Computed values

Task: estimate the r2SCAN meta-GGA result for BaMn3Ge2 (P6_3/mmc, hexagonal).
Answer: reflectance dip wavelength 430 nm and reflectance R(λ_dip) 33 %

Task: estimate the r2SCAN meta-GGA result for DyZn12 (I4/mmm, tetragonal).
Answer: reflectance dip wavelength 660 nm and reflectance R(λ_dip) 60 %

Q: What does r2SCAN meta-GGA give for Rh2HfIn (I4/mmm, tetragonal)?
A: The reflectance dip wavelength is 480 nm and the reflectance R(λ_dip) is 43 %.

Task: estimate the r2SCAN meta-GGA result for La2AgAl4Ge3 (P-4m2, tetragonal).
Answer: reflectance dip wavelength 440 nm and reflectance R(λ_dip) 54 %

Q: What does r2SCAN meta-GGA give for ZrNb2Mn3 (P4/mmm)?
A: The reflectance dip wavelength is 410 nm and the reflectance R(λ_dip) is 46 %.

Q: What does r2SCAN meta-GGA give for AuZnIn (F-43m, cubic)?
A: The reflectance dip wavelength is 480 nm and the reflectance R(λ_dip) is 56 %.

Q: What does r2SCAN meta-GGA give for ordered Sr0.75Ca0.25Pd2 (R3m, rhombohedral)?
A: The reflectance dip wavelength is 740 nm and the reflectance R(λ_dip) is 57 %.

Q: What does r2SCAN meta-GGA give for LaMg6Zn4 (P-6m2, hexagonal)?
A: The reflectance dip wavelength is 560 nm and the reflectance R(λ_dip) is 65 %.